zinc-blende Si0.5Ge0.5 [No. 216]
functional: PET-OMAD-S (machine-learned potential)
bulk elastic modulus: 77 GPa

BiSbP2O10 [P-1]
functional: MACE-MPA-0 (machine-learned potential)
bulk elastic modulus: 64 GPa

Cd8Zn4SeS7Te4 [No. 1]
functional: PET-MAD-S 1.6 (machine-learned potential)
bulk elastic modulus: 53 GPa

TiSnGe4Si2O16 [Pmm2]
functional: MACE-MPA-0 (machine-learned potential)
bulk elastic modulus: 214 GPa

Re2RuPtSi2 [Pmn21]
functional: SevenNet-0 (machine-learned potential)
bulk elastic modulus: 124 GPa

AlFe2Co3 [No. 164]
functional: MACE-MPA-0 (machine-learned potential)
bulk elastic modulus: 208 GPa

SrLi3 [Fm-3m]
functional: PET-OMAD-S (machine-learned potential)
bulk elastic modulus: 12 GPa

ordered Al0.5Ga0.5BP2 [No. 111]
functional: GGA-PBE
bulk elastic modulus: 109 GPa

W6Mo [No. 12]
functional: GGA-PBEsol
bulk elastic modulus: 318 GPa

ordered Si0.25Ge0.75 [No. 115]
functional: PET-OMat-S (machine-learned potential)
bulk elastic modulus: 64 GPa

CsCl-type CsBr [Pm-3m]
functional: GGA-PBEsol
bulk elastic modulus: 16 GPa
observed: bulk modulus 15.5 GPa (CsCl type)

W6Re [No. 12]
functional: MACE-MPA-0 (machine-learned potential)
bulk elastic modulus: 362 GPa

SnSiGeO6 [P1]
functional: MACE-MPA-0 (machine-learned potential)
bulk elastic modulus: 30 GPa

SrPd4Pt [No. 65]
functional: MACE-MPA-0 (machine-learned potential)
bulk elastic modulus: 104 GPa

CoCu3 [No. 15]
functional: MACE-MPA-0 (machine-learned potential)
bulk elastic modulus: 140 GPa

Ir3Pd [No. 221]
functional: GGA-PBE
bulk elastic modulus: 299 GPa

Zn4TeSeO2 [P-42m]
functional: MACE-MPA-0 (machine-learned potential)
bulk elastic modulus: 75 GPa

ordered Hf0.5Ti0.5N [No. 12]
functional: PET-OMAD-S (machine-learned potential)
bulk elastic modulus: 264 GPa

ordered InSe0.5S0.5 [No. 156]
functional: PET-OMat-S+D3(BJ) (machine-learned potential)
bulk elastic modulus: 30 GPa

ordered Cs1.5K0.5Se3 [No. 8]
functional: GGA-PBE
bulk elastic modulus: 10 GPa

Fe4Ni [Fmmm]
functional: PET-OMat-S (machine-learned potential)
bulk elastic modulus: 151 GPa
observed: Fe0.8Ni0.2 (alloy, ε (hcp), P63/mmc): bulk modulus 171.8 GPa (high-pressure phase, extrapolated to zero pressure, diamond-anvil XRD)

RhPtPb4 [No. 97]
functional: GGA-PBE
bulk elastic modulus: 76 GPa

Co2Cu2Al [I4/mmm]
functional: PET-OMat-S (machine-learned potential)
bulk elastic modulus: 159 GPa

LiCuAl10O16 [No. 10]
functional: rigid-ion Morse (force field)
bulk elastic modulus: 248 GPa